First-principles data

[PET-OMat-S (machine-learned potential)] LaRu3Pb2 (space group P6/mmm), at 3 gigapascals: volume = 20.8 Å^3/atom
[Tersoff (force field)] SiGe (space group Cm), -0.8% (001) biaxial strain: volume = 21.0 Å^3/atom